{"formula": "In3Al2As5", "sg": "R3m", "case": "+4.5% uniaxial strain along [0001]", "xc": "evGW0@r²SCAN", "theoretical direct gap Eg,dir [eV]": 0.634}
{"formula": "CdHg3SSeTe2", "sg": "Cm", "xc": "DFT (PBEsol)", "volume per atom [A^3/atom]": 30.5}
{"formula": "W3V2C5", "sg": "P-6m2", "xc": "DFT-LDA", "near-Fermi-level density of states (DOS, window half-width ≈ 0.2 eV) [states/eV per atom]": 0.547}
{"formula": "Mg4Zn2S4TeSe", "sg": "Cm", "case": "+4.5% shear strain between [001] and [010]", "xc": "DFT-LDA", "E(ε) − E(0) [meV atom⁻¹]": 2.348, "tangential stress [GPa]": 0.733}
{"formula": "CaLa2InN", "sg": "P4/mmm", "xc": "PET-OMat-S (machine-learned potential)", "C44 [GPa]": 45.95, "Voigt-Reuss-Hill Poisson ratio ν_VRH": 0.217, "polycrystalline longitudinal sound velocity [km s⁻¹]": 4.488, "transverse acoustic velocity vT in polycrystalline form [km s⁻¹]": 2.700, "Debye characteristic temperature from elastic data [K]": 299.0}
{"formula": "LaPtP", "sg": "P-6m2", "xc": "r2SCAN meta-GGA", "remark": "without LO-TO splitting", "highest phonon wavenumber at q = 0 (without LO–TO splitting) [cm^-1]": 249}
{"formula": "NaIrS2", "sg": "P-3m1", "xc": "r2SCAN meta-GGA", "theoretical VBM–CBM gap [eV]": 1.43}
{"formula": "Zn2Ge2PAs3", "sg": "C2", "xc": "DFT (PBEsol)", "harmonic average of the effective mass of holes over crystal directions [mₑ]": 0.085, "isotropic shear modulus μ (Hill approximation) [GPa]": 42.74, "Hill-averaged Young's modulus [GPa]": 107.0, "Voigt-Reuss-Hill Poisson ratio ν_VRH": 0.252, "polycrystalline longitudinal sound velocity [km s⁻¹]": 5.029, "transverse acoustic velocity vT in polycrystalline form [km s⁻¹]": 2.895}